Crystal	System	Theory	Remark	Domain-wall binding energy of the defect (positive = bound) [eV]
La in place of Hf at the 180° domain wall on (100) in polar orthorhombic (Pca21) HfO2	with the tetragonal pattern kept and the polar layers in register, charge -1, defect at (0, 0, 0) of the non-polar parent's cell, one defect per 51 Å² of wall	HSE06 on r2SCAN+rVV10 geometries	not checked against measurements; the wall slides freely from some places; the fixed cell favours places midway through a step; uncorrected for its images' field, which can attract the wall	0.169